SCAN predicts that the (110) surface of BeCdSe2 [I-42d] (8.0 Å film) has an EA of 3.56 eV.